Calculated properties

[HSEsol] Cd2SeTe(11-20) surface (space group #156), 4.4 Å slab: theoretical smallest valence-to-conduction band gap at the same k-point = 3.042 eV
[GGA-PBEsol] Na3AsS2Se2 (space group #4): E_f = -0.7 eV/atom
[LAK] GaAlAsSb(11-20) surface (space group #156), 4.2 Å slab (remark: doubtful: it includes the strain energy of another functional's geometry): γ_surf = 0.5 J m-2
[GGA-PBEsol] InTe (indium telluride) (space group #225), neutral In_i, supercell of 32 atoms: max. displacement of host atoms = 0.387 angstrom
[PBE0@PBE] Ca2Cl3Br(11-20) surface (space group #187), 4.7 Å slab: theoretical smallest valence-to-conduction band gap at the same k-point = 6.723 eV
[HSE06@PBE] In3Se2S, atomically thin sheet: theoretical bandgap = 2.3 eV
[GGA-PBEsol] fcc Cu, neutral N_i, supercell of 27 atoms: density of electronic states g(E) within roughly 0.4 eV on either side of the Fermi level = 0.320 states/eV per atom
[r2SCAN+SOC] TiSi (titanium silicide) (space group #65), W_Ti, sublattice concentration 1/16 (remark: doubtful: it includes the strain energy of another functional's geometry): energy of substitution = 1.5 eV
[HSE06 hybrid DFT] rock-salt AlN: theoretical bandgap = 6.1 eV [measured: AlN (phase not stated): band gap = 6.2 eV (extrapolated to 0 K, Varshni fit)]
[PBE+D3(BJ)] Ta2WMoS8 (tantalum tungsten molybdenum sulfide) (space group #8): crystal density = 6.966 g cm⁻³, mean NN distance = 2.420 angstrom, a-axis lattice constant = 12.38 angstrom, unit-cell edge length b = 6.468 angstrom, cell parameter along the c axis = 5.611 angstrom, angle β between the conventional lattice vectors a and c = 107.7 deg
[PET-OMat-S (machine-learned potential)] Ni-Cu compound NiCu4 (space group #12) (remark: without LO-TO splitting): highest-frequency Γ mode without LO–TO splitting = 254 cm-1
[GGA-PBE] B35 FeGe: magnetic moment per atom = 0.7 μB per atom [measured: FeGe (B20, P213): saturation moment per atom = 0.5 μB (bulk, field-saturated helimagnet)]